r²SCAN+rVV10 gives Cu$_{2}$GdI$_{4}$Br (I4/m) a largest atomic moment of 6.97 μB, a magnetisation of 0.00 T and a lead of parallel spins over the best other order of -1 meV per magnetic atom.